Within ωB97M-V//r2SCAN+rVV10, Zr(NMe2)4 adsorbed on Si(100)-(2×1), with one NH2 and one H on each dimer, and every NH2 on the same side of the row (molecularly adsorbed at 0.85 per nm²) (remark: not checked against measurements) is found to have a binding energy to the surface (negative if bound) of -1.03 eV.

(CH3)3CNH2 adsorbed on Pt(111) was studied in RPBE//rev-vdW-DF2 (remark: the same calculation in rev-vdW-DF2 missed its lab check), where its ΔE_ads (negative for stable adsorption) equals -0.41 eV and its ΔEf (vs. CH4(g), NH3(g), H2(g)) equals 2.91 eV.